| compound | case | functional | remark | ionization potential [eV] |
|---|---|---|---|---|
| ordered PtS0.5Se1.5 | sheet, biaxial in-plane strain ε = +1% | PBE | doubtful | 5.61 |
| ordered SnS1.25Se0.75 | sheet | SCAN | doubtful | 6.39 |